We ran PBE+D3(BJ) on hexagonal TlGaS₂ in P6̄m2, #187 and found that its density is 5.751 g/cm³, its mean distance to the nearest neighbour is 2.483 Å, its lattice constant a is 3.780 Å, its lattice constant c is 15.78 Å and its mean distance from the Tl site to its 4 nearest neighbours is 2.635 Å. When TlGaS2 (C2/c) is measured, the density is 5.72 g/cm³ (single crystal, 293 K).
We ran PBEsol on monoclinic HfZrS₄ in Pc, #7 and found that its density is 5.613 g/cm³, its mean distance to the nearest neighbour is 2.516 Å, its lattice constant a is 6.009 Å, its lattice constant b is 6.325 Å, its lattice constant c is 6.273 Å and its β of the conventional cell is 99.05 °.
We ran PBEsol on orthorhombic Au₃Zn₃As₂ in Pmm2, #25 and found that its density is 10.91 g/cm³, its mean distance to the nearest neighbour is 2.597 Å, its lattice constant a is 5.233 Å, its lattice constant b is 6.800 Å, its lattice constant c is 4.005 Å and its mean distance from the Au site to its 12 nearest neighbours is 3.056 Å.
When trigonal SnOS in P3m1, #156 is calculated with rev-vdW-DF2, the density is 5.150 g/cm³, the mean distance to the nearest neighbour is 2.310 Å, the lattice constant a is 3.458 Å, the lattice constant c is 5.193 Å and the mean distance from the Sn site to its 6 nearest neighbours is 2.362 Å. Experimentally, SnOS (phase not stated) has a density of 5.31 g/cm³ (experimental, not X-ray).
We ran PBE+D3(BJ) on CdSiN2 in P-6m2 and found that its density is 4.934 g/cm³, its mean distance to the nearest neighbour is 1.947 Å, its lattice constant a is 3.372 Å, its lattice constant c is 5.758 Å and its mean distance from the Cd site to its 3 nearest neighbours is 1.947 Å.
We ran PBE+D3(BJ) on monoclinic SiS₂ in P2₁/c, #14 and found that its density is 2.293 g/cm³, its mean distance to the nearest neighbour is 2.136 Å, its lattice constant a is 6.153 Å, its lattice constant b is 7.691 Å, its lattice constant c is 5.821 Å and its β of the conventional cell is 104.2 °. As measured, SiS2 (orthorhombic, Ibam) has a density of 2.02 g/cm³.
When hexagonal Hf₃Sn₃N₈ in P6̄, #174 (P = 10 GPa) is calculated with PBE, the density is 7.725 g/cm³, the mean distance to the nearest neighbour is 2.009 Å and the mean distance from the Hf site to its 2 nearest neighbours is 1.995 Å.
We ran PBE on hexagonal ZrSiC₂ in P6₃mc, #186 and found that its density is 4.410 g/cm³, its mean distance to the nearest neighbour is 1.963 Å, its lattice constant a is 3.377 Å, its lattice constant c is 10.93 Å and its mean distance from the Zr site to its 4 nearest neighbours is 2.150 Å.